{"compound": "Sc5CuSe5S3", "space_group": "Cm", "method": "mBEEF", "remark": "doubtful: it includes the strain energy of another functional's geometry", "mixing enthalpy with respect to F-43m Sc5CuS8 and F-43m Sc5CuSe8 [meV/atom]": 2.147}